DFT results

When Al2MgMnO6 (R3, No. 146) (temperature: 300) is calculated with r2SCAN+U, the share of the heat-carrying phonons' scattering that is by four-phonon collisions at 300 K by the Boltzmann equation in r2SCAN+U is 2.0 % and the free path beyond which half of the heat is carried at 300 K by the Boltzmann equation in r2SCAN+U is 61.1 nm. We ran r2SCAN+U on B2MoO6Sc (R-3, No. 148) (temperature: 300) and found that its share of the heat-carrying phonons' scattering that is by four-phonon collisions at 300 K by the Boltzmann equation in r2SCAN+U is 3.4 % and its free path beyond which half of the heat is carried at 300 K by the Boltzmann equation in r2SCAN+U is 59.0 nm. We ran r2SCAN+U+rVV10 on MoOF3 (Imm2) (temperature: 300) and found that its share of the heat-carrying phonons' scattering that is by four-phonon collisions at 300 K by the Boltzmann equation in r2SCAN+U is 19.6 % and its free path beyond which half of the heat is carried at 300 K by the Boltzmann equation in r2SCAN+U is 8.1 nm. When MgCo2MnO6 (R3) (temperature: 300) is calculated with r2SCAN+U, the share of the heat-carrying phonons' scattering that is by four-phonon collisions at 300 K by the Boltzmann equation in r2SCAN+U is 1.9 % and the free path beyond which half of the heat is carried at 300 K by the Boltzmann equation in r2SCAN+U is 84.9 nm. When Mn2O6Ti (P4_2/mnm, No. 136) (temperature: 300) is calculated with r2SCAN+U, the share of the heat-carrying phonons' scattering that is by four-phonon collisions at 300 K by the Boltzmann equation in r2SCAN+U is 3.9 % and the free path beyond which half of the heat is carried at 300 K by the Boltzmann equation in r2SCAN+U is 61.4 nm. We ran r2SCAN+U on Ho13Cr5Sb6O42 (C2/m) (temperature: 300) and found that its share of the heat-carrying phonons' scattering that is by four-phonon collisions at 300 K by the Boltzmann equation in r2SCAN+U is 14.2 % and its free path beyond which half of the heat is carried at 300 K by the Boltzmann equation in r2SCAN+U is 59.7 nm. We ran r2SCAN+U on Ag2FeMg2O12P3 (C2/c, No. 15) (temperature: 300) and found that its share of the heat-carrying phonons' scattering that is by four-phonon collisions at 300 K by the Boltzmann equation in r2SCAN+U is 12.6 % and its free path beyond which half of the heat is carried at 300 K by the Boltzmann equation in r2SCAN+U is 3.6 nm. We ran r2SCAN+U on F6MnV2 (C2/m, No. 12) (temperature: 300) and found that its share of the heat-carrying phonons' scattering that is by four-phonon collisions at 300 K by the Boltzmann equation in r2SCAN+U is 12.6 % and its free path beyond which half of the heat is carried at 300 K by the Boltzmann equation in r2SCAN+U is 17.6 nm. We ran r2SCAN+U on Cu2Ta4O11 (P212121) and found that its share of the heat-carrying phonons' scattering that is by four-phonon collisions at 300 K by the Boltzmann equation in r2SCAN+U is 20.8 %. We ran r2SCAN+U+rVV10 on PtVF8 (Pmna) (temperature: 300) and found that its share of the heat-carrying phonons' scattering that is by four-phonon collisions at 300 K by the Boltzmann equation in r2SCAN+U is 14.9 % and its free path beyond which half of the heat is carried at 300 K by the Boltzmann equation in r2SCAN+U is 12.7 nm. When AlB2MoO6 (R-3, No. 148) (temperature: 300) is calculated with r2SCAN+U, the share of the heat-carrying phonons' scattering that is by four-phonon collisions at 300 K by the Boltzmann equation in r2SCAN+U is 2.1 % and the free path beyond which half of the heat is carried at 300 K by the Boltzmann equation in r2SCAN+U is 94.1 nm. We ran r2SCAN+U on alpha-CoO6V2 (C2/m, No. 12) (temperature: 300) and found that its share of the heat-carrying phonons' scattering that is by four-phonon collisions at 300 K by the Boltzmann equation in r2SCAN+U is 9.2 % and its free path beyond which half of the heat is carried at 300 K by the Boltzmann equation in r2SCAN+U is 7.9 nm. When VF2 (Pnma) (temperature: 300) is calculated with r2SCAN+U, the share of the heat-carrying phonons' scattering that is by four-phonon collisions at 300 K by the Boltzmann equation in r2SCAN+U is 12.0 % and the free path beyond which half of the heat is carried at 300 K by the Boltzmann equation in r2SCAN+U is 20.2 nm. When AgCuVO4 (Pnma) (temperature: 300) is calculated with r2SCAN+U, the share of the heat-carrying phonons' scattering that is by four-phonon collisions at 300 K by the Boltzmann equation in r2SCAN+U is 24.1 % and the free path beyond which half of the heat is carried at 300 K by the Boltzmann equation in r2SCAN+U is 5.2 nm. When BaCr2VO6 (Cmc21) (temperature: 300) is calculated with r2SCAN+U, the share of the heat-carrying phonons' scattering that is by four-phonon collisions at 300 K by the Boltzmann equation in r2SCAN+U is 4.2 % and the free path beyond which half of the heat is carried at 300 K by the Boltzmann equation in r2SCAN+U is 14.7 nm. We ran r2SCAN+U on Mg9Ni16O32 (R3, No. 146) (temperature: 300) and found that its share of the heat-carrying phonons' scattering that is by four-phonon collisions at 300 K by the Boltzmann equation in r2SCAN+U is 2.4 % and its free path beyond which half of the heat is carried at 300 K by the Boltzmann equation in r2SCAN+U is 69.8 nm. We ran r2SCAN+U on GaKO7V2 (P2_1/c, No. 14) and found that its share of the heat-carrying phonons' scattering that is by four-phonon collisions at 300 K by the Boltzmann equation in r2SCAN+U is 10.3 %. When FLi2O2V (P-3m1, No. 164) (temperature: 300) is calculated with r2SCAN+U, the share of the heat-carrying phonons' scattering that is by four-phonon collisions at 300 K by the Boltzmann equation in r2SCAN+U is 14.9 % and the free path beyond which half of the heat is carried at 300 K by the Boltzmann equation in r2SCAN+U is 9.8 nm. When AsFNi2O4 (Cc, No. 9) (temperature: 300) is calculated with r2SCAN+U, the share of the heat-carrying phonons' scattering that is by four-phonon collisions at 300 K by the Boltzmann equation in r2SCAN+U is 6.4 % and the free path beyond which half of the heat is carried at 300 K by the Boltzmann equation in r2SCAN+U is 55.0 nm. We ran r2SCAN+U on ZnNi3O4 (Pm-3m) (temperature: 300) and found that its share of the heat-carrying phonons' scattering that is by four-phonon collisions at 300 K by the Boltzmann equation in r2SCAN+U is 7.0 % and its free path beyond which half of the heat is carried at 300 K by the Boltzmann equation in r2SCAN+U is 271.1 nm. When BiMnO5Ti (Pbam, No. 55) (temperature: 300) is calculated with r2SCAN+U, the share of the heat-carrying phonons' scattering that is by four-phonon collisions at 300 K by the Boltzmann equation in r2SCAN+U is 14.1 % and the free path beyond which half of the heat is carried at 300 K by the Boltzmann equation in r2SCAN+U is 12.4 nm. When AlB2FeO6 (R-3, No. 148) (temperature: 300) is calculated with r2SCAN+U, the share of the heat-carrying phonons' scattering that is by four-phonon collisions at 300 K by the Boltzmann equation in r2SCAN+U is 3.3 % and the free path beyond which half of the heat is carried at 300 K by the Boltzmann equation in r2SCAN+U is 45.9 nm. We ran r2SCAN+U on Na2O7V3 (P-3, No. 147) (temperature: 300) and found that its share of the heat-carrying phonons' scattering that is by four-phonon collisions at 300 K by the Boltzmann equation in r2SCAN+U is 11.9 % and its free path beyond which half of the heat is carried at 300 K by the Boltzmann equation in r2SCAN+U is 11.1 nm. We ran r2SCAN+U on CoO4PbSi (P6_3, No. 173) (temperature: 300) and found that its share of the heat-carrying phonons' scattering that is by four-phonon collisions at 300 K by the Boltzmann equation in r2SCAN+U is 18.1 % and its free path beyond which half of the heat is carried at 300 K by the Boltzmann equation in r2SCAN+U is 18.1 nm.